Computed values

* KIrTeSe (space group C2/m): PBEsol0 (remark: doubtful: it includes the strain energy of another functional's geometry) mixing energy relative to KIrTe2 and KIrSe2 in the R-3m structure 30.78 meV atom⁻¹